First-principles data

We ran r²SCAN on Ge1 S6 Y3 [Cmc21] and found that its formation energy per atom is -1.81 eV/atom.